AuPd3Fe2 [P4/mmm], (110) surface, 3.9 Å film by DFT (r2SCAN) → mean nearest-neighbour distance 2.578 Å, film thickness measured between the outermost atomic centers 2.035 Å, minimum atomic pair distance r_min 2.509 Å
β-GaAgO2, (010) surface, 7.1 Å film by hybrid DFT (HSE06) → mean nearest-neighbour distance 1.908 Å, film thickness measured between the outermost atomic centers 6.140 Å, minimum atomic pair distance r_min 1.752 Å
CrZrGe [P-62m], (10-10) surface, 11.7 Å film by DFT-PBEsol → mean nearest-neighbour distance 2.574 Å, film thickness measured between the outermost atomic centers 10.26 Å, minimum atomic pair distance r_min 2.430 Å
CaO4 [P2/m], (110) surface, 9.1 Å film by DFT-PBEsol → mean nearest-neighbour distance 1.554 Å, film thickness measured between the outermost atomic centers 8.561 Å, minimum atomic pair distance r_min 1.253 Å
Hf2Y2N3 [C2/m], (010) surface, 5.0 Å film by DFT (r2SCAN) → mean nearest-neighbour distance 2.163 Å, film thickness measured between the outermost atomic centers 3.471 Å, minimum atomic pair distance r_min 2.052 Å
Co3MoTi4 [P4/mmm], (110) surface, 6.4 Å film by DFT (r2SCAN) → mean nearest-neighbour distance 2.496 Å, film thickness measured between the outermost atomic centers 4.560 Å, minimum atomic pair distance r_min 2.367 Å
Au4MnY, (110) thin film, about 8 Å thick, with Pd for the outermost Au by DFT-PBEsol → mean nearest-neighbour distance 2.716 Å, thickness d from the bottommost to the topmost atom 5.267 Å, separation between a replacement atom and the closest atom in the rest of the thin film 2.603 Å
ordered Rb0.2K0.8F [C2/m], (100) surface, 11.0 Å film by hybrid DFT (HSE06) → mean nearest-neighbour distance 2.541 Å, film thickness measured between the outermost atomic centers 9.613 Å, minimum atomic pair distance r_min 2.430 Å
Co3Si [I4/mcm], (101) surface, 4.0 Å film by DFT-PBEsol → mean nearest-neighbour distance 2.378 Å, film thickness measured between the outermost atomic centers 2.089 Å, minimum atomic pair distance r_min 2.376 Å
Al4AgNi3 [P4/mmm], (110) surface, 6.1 Å film by DFT (r2SCAN) → mean nearest-neighbour distance 2.477 Å, film thickness measured between the outermost atomic centers 4.249 Å, minimum atomic pair distance r_min 2.361 Å
Ga4PdSc5 [P4/mmm], (110) surface, 9.4 Å film by DFT (r2SCAN) → mean nearest-neighbour distance 2.833 Å, film thickness measured between the outermost atomic centers 7.327 Å, minimum atomic pair distance r_min 2.634 Å
InCuAu, (001) thin film, about 14 Å thick (on the ordered crystal's own axes), with Sn for the outermost In by DFT-PBEsol → mean nearest-neighbour distance 2.693 Å, thickness d from the bottommost to the topmost atom 11.17 Å, separation between a replacement atom and the closest atom in the rest of the thin film 2.811 Å
L21 InAu2Gd, (110) surface, 4.9 Å film by DFT-PBEsol → mean nearest-neighbour distance 2.890 Å, film thickness measured between the outermost atomic centers 2.714 Å, minimum atomic pair distance r_min 2.865 Å
Cu2AgPt [I4/mmm], (100) surface, 4.0 Å film by DFT (r2SCAN) → mean nearest-neighbour distance 2.537 Å, film thickness measured between the outermost atomic centers 2.678 Å, minimum atomic pair distance r_min 2.493 Å
GaAl2B2N5 [Imm2], (010) surface, 7.1 Å film by hybrid DFT (HSE06) → mean nearest-neighbour distance 1.659 Å, film thickness measured between the outermost atomic centers 5.355 Å, minimum atomic pair distance r_min 1.546 Å
Cu2GeS3 [Imm2], (010) surface, 16.5 Å film by DFT (r2SCAN) → mean nearest-neighbour distance 2.220 Å, film thickness measured between the outermost atomic centers 14.93 Å, minimum atomic pair distance r_min 2.185 Å
ordered Hf0.25Ti1.75N [Imm2], (010) surface, 6.9 Å film by DFT (r2SCAN) → mean nearest-neighbour distance 2.037 Å, film thickness measured between the outermost atomic centers 6.025 Å, minimum atomic pair distance r_min 1.974 Å
CmCl3 [P63/m], (10-10) surface, 12.7 Å film by DFT-PBEsol → mean nearest-neighbour distance 2.815 Å, film thickness measured between the outermost atomic centers 11.61 Å, minimum atomic pair distance r_min 2.761 Å
Pt3RuY4 [P4/mmm], (110) surface, 12.1 Å film by DFT (r2SCAN) → mean nearest-neighbour distance 2.898 Å, film thickness measured between the outermost atomic centers 9.867 Å, minimum atomic pair distance r_min 2.748 Å
TlSr [Pm-3m], (110) surface, 8.5 Å film by DFT (r2SCAN) → mean nearest-neighbour distance 3.505 Å, film thickness measured between the outermost atomic centers 5.787 Å, minimum atomic pair distance r_min 3.486 Å
ordered In0.5Al0.5P0.5Sb0.5 [P3m1], (11-20) surface, 8.5 Å film by DFT (r2SCAN) → mean nearest-neighbour distance 2.461 Å, film thickness measured between the outermost atomic centers 7.190 Å, minimum atomic pair distance r_min 2.295 Å
Al3Cu2CoZrHf2 [Amm2], (010) surface, 22.3 Å film by DFT (r2SCAN) → mean nearest-neighbour distance 2.506 Å, film thickness measured between the outermost atomic centers 20.89 Å, minimum atomic pair distance r_min 2.349 Å
Cu3Sn [I4/mmm], (100) surface, 9.6 Å film by DFT (r2SCAN) → mean nearest-neighbour distance 2.597 Å, film thickness measured between the outermost atomic centers 8.280 Å, minimum atomic pair distance r_min 2.516 Å
AlPd4Sc5, (101) thin film, about 10 Å thick ({510} on the underlying cubic axes), with Ni for the outermost Pd by DFT-PBEsol → mean nearest-neighbour distance 2.708 Å, thickness d from the bottommost to the topmost atom 9.066 Å, separation between a replacement atom and the closest atom in the rest of the thin film 2.501 Å